Calculated properties

r2SCAN+D3(BJ) predicts that VTa3S10 (Pm, monoclinic) has a formation energy of -0.85 eV/atom.
vdW-DF-cx gives ordered Al0.5Ga0.5In3N3As (Cm, monoclinic) (remark: doubtful: it includes the strain energy of another functional's geometry) a formation energy of -0.20 eV/atom.
r²SCAN predicts that ordered Mg0.4Cd0.6Se0.4Te0.6 (Imm2, orthorhombic) has a formation energy of -0.85 eV/atom.
HSE predicts that AgPd4Ca2Sb3 (P-4m2, tetragonal) (remark: doubtful: it includes the strain energy of another functional's geometry) has a formation energy of -0.80 eV/atom.
BEEF-vdW predicts that Y2ScZr3N6 (C2/m) (remark: doubtful: it includes the strain energy of another functional's geometry) has a formation energy of -1.75 eV/atom.
GGA-PBEsol gives PbCd3SSe3 (Pmm2) a formation energy of -0.47 eV/atom.
SevenNet-l3i5 (machine-learned potential) gives Rb2In2Se3S (Pm) a formation energy of -0.84 eV/atom.
BLYP gives V3NbO10 (Pm, monoclinic) (remark: doubtful: it includes the strain energy of another functional's geometry) a formation energy of -2.54 eV/atom.